hydroxylated m-HfO<sub>2</sub>(-111) with 2.3 terminal and 2.3 bridging OH per nm², reaction O-H* + NbCl5 → O-NbCl4* + HCl (first ligand exchange), 1.31 nm² cell; HSE06-D3(BJ)//r²SCAN+rVV10 (remark: not checked against measurements; a surface atom is also pulled from its site; other bonds change too); E(separated products) − E(separated reactants): -1.89 eV; E<sub>des</sub> of the gas-phase product: 0.67 eV